Calculated properties

When the recoil ejection of Zn(SH) from the surface of zinc-blende ZnS(110), with one H2S for each top Zn, a third of them split into SH and H (10.83 eV center-of-mass recoil of Zn(SH) along the outward normal, with its Zn atom 2.71 Å below the highest atom and 3 Zn-S bonds to the substrate, cell area 1.22 nm², T = 0 K, one trajectory) is calculated with r2SCAN molecular dynamics, the magnetisation integrated within the Zn(SH) group's atomic spheres at t = 275.52 fs is 0.38 Bohr magnetons.